Simulation summary

crystal, symmetry, system, theory, remark, result
Cr2CdSe4, #141, "indium incorporated on the cadmium sublattice, site fraction 1/4", PBEsol, "doubtful: the moment doesn't fit the electron count, so bands are partly filled on this k-mesh", total magnetic moment per cell 23.89 Bohr magnetons; largest atomic spin magnetic moment 2.969 Bohr magnetons
Li5GaN2Te, P4/mmm, "Sb substituting for Te, 1 in 4", PBEsol, "doubtful: the moment doesn't fit the electron count, so bands are partly filled on this k-mesh", total magnetic moment per cell 0.851 Bohr magnetons; largest atomic spin magnetic moment 0.134 Bohr magnetons
TiZrPb2O6, #107, "bromine incorporated on the oxygen sublattice (site 2 of 3), site fraction 1/18", HSE06, doubtful, total magnetic moment per cell 1 Bohr magnetons
MoO3-II, P21/m, "Nb substituting for Mo, 1 in 8", LDA+U, doubtful, total magnetic moment per cell 0.127 Bohr magnetons; largest atomic spin magnetic moment 0.067 Bohr magnetons
tetragonal LaOCl, -, "sulfur incorporated on the chlorine sublattice, site fraction 1/8", WC, -, total magnetic moment per cell 1 Bohr magnetons; largest atomic spin magnetic moment 0.633 Bohr magnetons
InScY2N4, #139, "neutral yttrium monovacancy, 32 atoms/cell", r2SCAN, "doubtful: the moment doesn't fit the electron count, so bands are partly filled on this k-mesh", total magnetic moment per cell 2.58 Bohr magnetons; largest atomic spin magnetic moment 0.296 Bohr magnetons
orthorhombic tridymite (SiO2), C2221, "B substituting for Si, 1 in 12", r2SCAN, -, total magnetic moment per cell 1 Bohr magnetons; largest atomic spin magnetic moment 0.212 Bohr magnetons
CdZnLi2P2, #115, "tin incorporated on the phosphorus sublattice, 12.5% Sn substitution", PBE+D3, doubtful, total magnetic moment per cell 0.001 Bohr magnetons; largest atomic spin magnetic moment 0.000 Bohr magnetons
Ca2HgCdS4, #156, "phosphorus incorporated on the sulfur sublattice (next to 1 Ca and 3 Cd), 25% P substitution", PBEsol, doubtful, total magnetic moment per cell 0.183 Bohr magnetons; largest atomic spin magnetic moment 0.055 Bohr magnetons
ZrHf3Se8, #164, "neutral hafnium monovacancy (site 1 of 2), 36 atoms/cell", PBE+D3(BJ), "doubtful: the moment doesn't fit the electron count, so bands are partly filled on this k-mesh", total magnetic moment per cell 1.75 Bohr magnetons; largest atomic spin magnetic moment 0.177 Bohr magnetons
NbTaO5, #10, "neutral oxygen monovacancy (site 6 of 6), 28 atoms/cell", PBE, "doubtful: the moment doesn't fit the electron count, so bands are partly filled on this k-mesh", total magnetic moment per cell 0.667 Bohr magnetons; largest atomic spin magnetic moment 0.304 Bohr magnetons
CuAu-ordered Ga2PAs, #115, "neutral arsenic monovacancy, 32 atoms/cell", rSCAN, "doubtful: the moment doesn't fit the electron count, so bands are partly filled on this k-mesh", total magnetic moment per cell 0.852 Bohr magnetons; largest atomic spin magnetic moment 0.044 Bohr magnetons
beta-Si3N4, -, "neutral hydrogen interstitial, 28 atoms/cell", r2SCAN, doubtful, total magnetic moment per cell 0.109 Bohr magnetons; largest atomic spin magnetic moment 0.009 Bohr magnetons
GeS2, #72, "indium incorporated on the germanium sublattice, -2.4% (001) epitaxial strain, dopant fraction 1/12", rVV10, "doubtful: the moment doesn't fit the electron count, so bands are partly filled on this k-mesh", total magnetic moment per cell 0.757 Bohr magnetons; largest atomic spin magnetic moment 0.065 Bohr magnetons
ZrHf2Se6, #164, "chlorine incorporated on the selenium sublattice (site 2 of 3), site fraction 1/24", PBE+D3(BJ), doubtful, total magnetic moment per cell 0.333 Bohr magnetons; largest atomic spin magnetic moment 0.047 Bohr magnetons
NaH, #139, "neutral native hydrogen interstitial, +0.5% biaxial strain in the (001) plane, 32-atom supercell", PBE+D4, -, total magnetic moment per cell 1 Bohr magnetons; largest atomic spin magnetic moment 0.334 Bohr magnetons
Rb2TeSe4, #12, "niobium incorporated on the tellurium sublattice, 16.7% Nb substitution", r2SCAN, -, total magnetic moment per cell 1.001 Bohr magnetons; largest atomic spin magnetic moment 0.753 Bohr magnetons
ZrHfO4, #115, "nitrogen incorporated on the oxygen sublattice (10-fold site), 12.5% N substitution", PBE, -, total magnetic moment per cell 1 Bohr magnetons; largest atomic spin magnetic moment 0.613 Bohr magnetons
Ge4SnSiN8, R3m, "neutral Ge vacancy (4-fold site), 28-atom cell", PBE, -, total magnetic moment per cell 4 Bohr magnetons; largest atomic spin magnetic moment 0.603 Bohr magnetons
cubic SrF2, -, "selenium incorporated on the fluorine sublattice, site fraction 1/16", PBEsol, -, total magnetic moment per cell 1 Bohr magnetons; largest atomic spin magnetic moment 0.346 Bohr magnetons
RbCsTeBr6, #216, "neutral rubidium monovacancy, 36 atoms/cell", PBE+D3, -, total magnetic moment per cell 0.966 Bohr magnetons; largest atomic spin magnetic moment 0.041 Bohr magnetons
Zn2SSe, #160, "bismuth incorporated on the sulfur sublattice (site 2 of 2), site fraction 1/8", AM05, "doubtful: the moment doesn't fit the electron count, so bands are partly filled on this k-mesh", total magnetic moment per cell 0.555 Bohr magnetons; largest atomic spin magnetic moment 0.265 Bohr magnetons
ε-CoSi, -, "aluminum incorporated on the silicon sublattice, 25% Al substitution", PBE, -, total magnetic moment per cell 0.972 Bohr magnetons; largest atomic spin magnetic moment 0.259 Bohr magnetons
ZnMgO2, #156, "nitrogen incorporated on the oxygen sublattice (next to 1 Mg and 3 Zn), 8.33% N substitution", r2SCAN, -, total magnetic moment per cell 1 Bohr magnetons; largest atomic spin magnetic moment 0.559 Bohr magnetons
YInScN3, #164, "carbon incorporated on the nitrogen sublattice (next to 6 In), 5.56% C substitution", PBE, "doubtful: the moment doesn't fit the electron count, so bands are partly filled on this k-mesh", total magnetic moment per cell 0.876 Bohr magnetons; largest atomic spin magnetic moment 0.289 Bohr magnetons
HgZn3Cd8S2Se10, #1, "arsenic incorporated on the selenium sublattice (site 4 of 10), site fraction 1/10", PBE, doubtful, total magnetic moment per cell 0.227 Bohr magnetons; largest atomic spin magnetic moment 0.046 Bohr magnetons
Sr2BN2Br, #166, "neutral nitrogen monovacancy, 24 atoms/cell", r2SCAN, -, total magnetic moment per cell 1 Bohr magnetons; largest atomic spin magnetic moment 0.093 Bohr magnetons
Al2Ga2InAs5, #8, "neutral aluminum monovacancy (site 1 of 2), 30 atoms/cell", PBEsol, "doubtful: the moment doesn't fit the electron count, so bands are partly filled on this k-mesh", total magnetic moment per cell 0.557 Bohr magnetons; largest atomic spin magnetic moment 0.083 Bohr magnetons
GeSi3O8, #65, "neutral silicon monovacancy (site 2 of 2), 24 atoms/cell", AM05, "doubtful: the moment doesn't fit the electron count, so bands are partly filled on this k-mesh", total magnetic moment per cell 2.936 Bohr magnetons; largest atomic spin magnetic moment 0.474 Bohr magnetons
Na2SeO4, Fddd, "neutral Se vacancy, 28-atom cell", PBE, -, total magnetic moment per cell 6 Bohr magnetons
WS2, #194, "neutral tungsten monovacancy, -1.5% biaxial strain in the (0001) plane, 24-atom supercell", vdW-DF-cx, doubtful, total magnetic moment per cell 0.354 Bohr magnetons; largest atomic spin magnetic moment 0.038 Bohr magnetons
InGaPAs, R3m, "neutral Ga vacancy, 28-atom cell", PBE, doubtful, total magnetic moment per cell 0.109 Bohr magnetons; largest atomic spin magnetic moment 0.011 Bohr magnetons